r2SCAN gives Au$_{4}$Sn$_{2}$BiSb (space group Cccm, No. 66) (remark: doubtful: it includes the strain energy of another functional's geometry) an enthalpy of formation of 0.0 eV atom⁻¹.

SCAN+rVV10 predicts that HfSi$_{5}$N$_{8}$ (space group I$\bar{4}$, No. 82) (biaxial ε$_{∥}$ = +2%, (001) plane) has a volume of 10 Å³ per atom.

MACE-MPA-0+D3(BJ) (machine-learned potential) gives Ac$_{2}$Sc$_{4}$O$_{8}$IBr (space group I4/mmm, No. 139) (remark: without LO-TO splitting) a top zone-centre optical mode of 649 cm^-1.

PBEsol predicts that MnCo$_{4}$Ga$_{3}$ (space group Pmmm, No. 47) (biaxial ε$_{∥}$ = +2.4%, (100) plane) has a volume of 12 Å³ per atom.

PBEsol+D3 gives Zn$_{4}$AlGaO$_{7}$ (space group P6$_{3}$/mmc, No. 194) (biaxial ε$_{∥}$ = -3%, (0001) plane) a calculated band-gap energy of 1.2 eV.

vdW-DF-cx predicts that Ir$_{3}$PtAl$_{4}$ (space group R$\bar{3}$m, No. 166) (remark: doubtful: it includes the strain energy of another functional's geometry) has an enthalpy of formation of -0.9 eV atom⁻¹.

LDA gives TaTi2 (space group Fd-3m) a DOS within ~0.2 eV of E$_{F}$ of 2.113 states/eV per atom and a largest atomic spin magnetic moment of 0.000 μB.

TM gives Co3Pd5 (space group P4/mmm) a DOS within ~0.2 eV of E$_{F}$ of 0.869 states/eV per atom, a spin polarization near the Fermi level of -64.22 % and a largest atomic spin magnetic moment of 2.041 μB.

PBEsol+DMFT predicts that Ag$_{4}$CoAl$_{5}$ (space group P4/mmm, No. 123) has a calculated band-gap energy of 0.0 eV.

M06-SX gives SrMoS4 (space group I41/amd) (+4.5% biaxial strain in the (001) plane) a calculated band-gap energy of 2.2 eV.

MACE-MPA-0 (machine-learned potential) predicts that Cs3RbNa2BiAs (space group P3m1) has an enthalpy of formation of -0.3 eV atom⁻¹.

BEEF-vdW predicts that Pt$_{3}$AgCu$_{4}$ (space group Pmm2, No. 25) has a DOS within ~0.2 eV of E$_{F}$ of 0.470 states/eV per atom.